First-principles data

formula; space group; case; functional; adsorption energy of CO calculated with the RPBE functional [eV]
Zr3Ir2C2; R-3m; (0001) surface, slab: large; RPBE; -1.43
ZrTaN; P4/nmm, tetragonal; (001) surface plane, slab: large; RPBE; -0.46